First-principles data

When the band of the antisymmetric N-H stretch of weakly hydrogen-bonded NH2 bonded to Hf and Si (the lower in wavenumber of 2 such; one mode per cell) at the reacting site after the step N-H* + N-Hf(NH2)3* → (N)2Hf(NH2)2* + NH3 (earlier: HfCl4 binds at N-H and loses Cl as HCl, then NH3 replaces the grafted group's Cl with NH2, releasing HCl (three times)) on β-Si3N4(0001) with NH2 and NH coverages of 6.0 and 6.0 nm⁻² (1.5 nm² cell) is calculated with r2SCAN+rVV10 (remark: such values missed their lab check in r2SCAN+rVV10; the product may have lower forms), the band position (harmonic approximation) is 3498 1/cm and the harmonic frequency with H replaced by D is 2574 1/cm.
We ran r2SCAN+rVV10 on the band of the umbrella of CH3 bonded to C (mixed with the wag of CH2 bonded to C and N; 3 modes per cell) at the reacting site after the step O-SiMe3* + SiH2(NEt2)2 → O-SiH2(NEt2)* + SiMe3(NEt2) (earlier: SiMe3(NMe2) binds at O-H and loses NMe2 as HNMe2) on α-cristobalite SiO2(101) slab bearing 4.9 single silanols (≡Si-OH) per square nanometer of surface (1.6 nm² cell) (remark: such values missed their lab check in r2SCAN+rVV10; the product may have lower forms) and found that its mean harmonic wavenumber weighted by IR intensity is 1401 1/cm.